Calculated properties

Formula; System; Method; Remark; Mean bond length of surface oxygen with 4 cation neighbours [Å]; Mean Bader charge of 4-coordinate oxygen at the surface [e]; Mean cation–OH bond distance for 2-fold coordinated OH at the surface [Å]; Mean Bader charge of surface μ_2-OH [e]
freestanding ZrO2 membrane with (100) faces and 6 cation layers, derived from the centrosymmetric Pbcn polymorph; reference cell for hkl: 5.0 × 5.6 × 5.2 Å, adsorbate loading per face: 1 HF per 29 Å²; r²SCAN+rVV10; "not checked against measurements; the Pbcn crystal isn't quite a minimum"; 2.29; -1.39; 2.14; -0.65